Calculations on MgCdO2 (R-3m) (+0.8% biaxial strain in the (0001) plane) with PBEsol+D3(BJ) yield a calculated electronic band gap of 1.40 eV.
Calculations on anti-K2NiF4-type Ca4As2O with LDA yield a calculated electronic band gap of 1.01 eV.
With HSE12s+SOC, we obtain for orthorhombic GaInY2N4 (Amm2, no. 38) a calculated electronic band gap of 1.75 eV.
Calculations on monoclinic HgCdSeTe (Pm, no. 6) with sX-LDA yield a calculated electronic band gap of 0.32 eV.